Simulation summary

[r2SCAN+rVV10] HCl adsorbed on bare amorphous Al2O3, coverage 0.90 per nm², intact (remark: not checked against measurements; one small patch, and a learned potential made the glass; at best metastable, as a reacted form is lower in r2SCAN+rVV10): binding energy to the surface (negative if bound) = -0.60 eV
[HSE06-D3//r2SCAN+rVV10] InMe3 adsorbed on fluorinated monoclinic HfO2(-111), with 18.3 F per nm², molecularly adsorbed at 0.76 per nm² (remark: not checked against measurements; partly dissociated, with a bond stretched by over 18%; the surface is metastable, as it has a lower form; at best metastable, as a reacted form is lower in r2SCAN+rVV10; a bond of the surface opens): binding energy to the surface (negative if bound) = -1.05 eV
[RPBE//rev-vdW-DF2] Al(CH3)F2 adsorbed on Mo(110) (remark: the same calculation in rev-vdW-DF2 missed its lab check; some starts fell apart, so it may be short-lived): ΔE_ads (negative for stable adsorption) = -1.07 eV, formation energy referenced to solid Al and gas-phase CH4, HF and H2 = -2.95 eV
[rev-vdW-DF2//r2SCAN+rVV10] SnCl2 adsorbed on hydroxylated α-cristobalite SiO2(101) with 4.9 single Si–OH groups per nm², molecularly adsorbed at 0.61 per nm² (remark: the same calculation in r2SCAN+rVV10 missed its lab check): binding energy to the surface (negative if bound) = -0.96 eV
[HSE06-D3//r2SCAN+rVV10] dicobalt hexacarbonyl tert-butylacetylene adsorbed on bare Si(100), with buckled dimers (p(2×2)), molecularly adsorbed at 0.42 per nm² (remark: the same calculation in r2SCAN+rVV10 missed its lab check; partly dissociated, with a bond stretched by over 18%): binding energy to the surface (negative if bound) = -2.50 eV
[HSE06-D3//r2SCAN+rVV10] Hf(OtBu)4 adsorbed on β-Si3N4(0001) with 6.0 NH2 and 6.0 NH per nm², molecularly adsorbed at 0.67 per nm² (remark: not checked against measurements): binding energy to the surface (negative if bound) = -1.01 eV
[r2SCAN+rVV10//rev-vdW-DF2] HN(CH3)2* on Ru(0001) (remark: the same calculation in rev-vdW-DF2 missed its lab check): ΔE_ads (negative for stable adsorption) = -1.61 eV, reaction energy to form it from the gases CH4, NH3 and H2 = 0.51 eV